MS-PBEl predicts that Ru₃As₂ (space group No. 164) has a theoretical energy gap of 0.00 eV.

HSE06 predicts that ordered BaAl₀.₅Ga₀.₅SnH (space group No. 156) (2/2 superlattice) has a theoretical energy gap of 1.01 eV.

HSE06 gives PbSnSSe (space group No. 8) a theoretical energy gap of 1.23 eV.

LDA gives cubic BaPbO3 (space group Pm-3m) a theoretical energy gap of 0.00 eV.

WC predicts that Ti₂Cr (space group No. 139) has a theoretical energy gap of 0.00 eV.

MS-B86bl predicts that TiRh₄Cd₂Al (space group No. 123) has a theoretical energy gap of 0.00 eV.

rev-vdW-DF2 predicts that NbMoW₆ (space group No. 47) (1/1 superlattice) has a theoretical energy gap of 0.00 eV.

r²SCAN predicts that dialuminum tritelluride (space group No. 109) has a theoretical energy gap of 2.09 eV. Measurements on Al2Te3 (phase not stated) find a band gap of 2.4 eV.

revM11 gives magnesium metastannate (space group No. 63) a theoretical energy gap of 9.58 eV. Measurements on MgSnO3 (phase not stated) find an optical gap of 3.38 eV (film, direct allowed, spray-deposited from 1:1 Mg:Sn solution, annealed at 500 C, Tauc plot).

TPSSh gives AgCdInS₃ (space group No. 8) a theoretical energy gap of 1.04 eV.

SCAN+rVV10 predicts that LaBrClI (space group No. 6) (3/3 superlattice) has a theoretical energy gap of 3.14 eV.

HSE06 predicts that a 2D slab of cobalt monoselenide (parallel-stacked bilayer, Se on top of Se) has a theoretical energy gap of 0.00 eV.

HISS predicts that Sc₄CuAuZnAl (space group No. 160) (1/1 superlattice) has a theoretical energy gap of 0.00 eV.

GLLB-SC predicts that ordered GaTe₀.₂₅Se₀.₂₅S₀.₅ (space group No. 156) (3/3 superlattice) has a theoretical energy gap of 0.64 eV.

HSE06 gives LiLuPdSi (space group No. 216) a theoretical energy gap of 0.68 eV.

HSE06 gives Sr2CaNBi (space group P4/mmm) a theoretical energy gap of 0.64 eV.